Computed values

ZrTi3O8 (C222), +1.6% (010) biaxial strain; GFN1-xTB (tight binding) (remark: doubtful); electron band mass: 1.31 m₀
beta-Ge3N4, (0001)-plane biaxial strain: -1.5%, cell clamped out of plane; DFT (PBE); electron band mass: 0.25 m₀
Sc5GaN6 (P-3m1); DFT (PBE) (remark: doubtful: the gap is so narrow that the bands may be inverted); electron band mass: 0.29 m₀
AlNbO4 (Pbcn), +2.4% (001) biaxial strain; DFT (PBEsol); electron band mass: 1.04 m₀
Bi2WO6 (Cmce), uniaxially strained by +1% along [001]; DFT (PBE) (remark: doubtful); electron band mass: 0.32 m₀
Tl3Cl2Br (P-6m2); DFT (PBE); electron band mass: 0.30 m₀
MgZnSe2 (P3m1); GLLB-SC; electron band mass: 0.17 m₀
CsSnBrI2 perovskite (P4/mmm); r2SCAN meta-GGA; electron band mass: 0.09 m₀
K3Na3Au6As4 (Cm); mBJ (remark: doubtful); electron band mass: 0.24 m₀
Li2InGaO4 (P2/m); DFT (PBE); electron band mass: 0.34 m₀
WMoSe2Te2 (P3m1), -2% biaxial strain in the (0001) plane; rev-vdW-DF2; electron band mass: 0.48 m₀
tetragonal SrSnO3, (100)-plane biaxial strain: +3%, cell clamped out of plane; DFT (PBEsol); electron band mass: 0.28 m₀
Zn5S2SeTe2 (R3m); DFT-LDA; electron band mass: 0.10 m₀
WMoS2Se2 (P3m1), uniaxially strained by +2% along [11-20]; PBE+D3(BJ) (remark: doubtful); electron band mass: 0.56 m₀
orthorhombic La2Ti2O7 (Cmc21), -2.25% (001) biaxial strain; rev-vdW-DF2; electron band mass: 1.84 m₀
Au8O3S (P-42m), -0.8% (001) biaxial strain; PW91; electron band mass: 0.61 m₀
BiSbSe3, sheet; DFT-LDA; electron band mass: 0.10 m₀
GeS, freestanding sheet; revPBE (remark: doubtful); electron band mass: 0.54 m₀
Pb6S3SeTe2 (P3m1); DFT-LDA; electron band mass: 0.22 m₀
Sr2ZrTiO6 (Fm-3m), +2% (111) biaxial strain; r2SCAN meta-GGA; electron band mass: 0.63 m₀
Sc3TaO7 (C2221); r2SCAN+rVV10; electron band mass: 1.54 m₀
Ta3VO10 (Pm), +1.2% (001) biaxial strain; DFT-LDA (remark: doubtful); electron band mass: 2.72 m₀
Ruddlesden-Popper Sr2SnO4 (I4/mmm), +1.6% biaxial strain in the (110) plane, other dimensions held; mBJ; electron band mass: 0.44 m₀
Sc2GaN3 (P-3m1), -1.2% biaxial strain in the (0001) plane; DFT (PBEsol); electron band mass: 0.37 m₀
YNbO4 (P-1); DFT (PBEsol); electron band mass: 1.62 m₀
GaAlS3 (Cc), -0.75% biaxial strain in the (001) plane; DFT (PBEsol); electron band mass: 0.29 m₀
Cd3ZnSe4 (P3m1), sheared by +4.5% between the [11-20] and [1-100] axes; DFT (PBEsol); electron band mass: 0.05 m₀
Na3Li2Cl5 (C2/m); WC; electron band mass: 0.42 m₀
Ag2LiCl2Br (P3m1); DFT (PBEsol); electron band mass: 0.29 m₀
YLuAl2O6 (P-3m1), (10-10)-plane biaxial strain: +2%, cell clamped out of plane; DFT (PBEsol); electron band mass: 0.37 m₀
ScBAlN3 (P3m1); DFT (PBE) (remark: doubtful); electron band mass: 2.30 m₀
InBAlN3 (P21); DFT (PBE); electron band mass: 0.37 m₀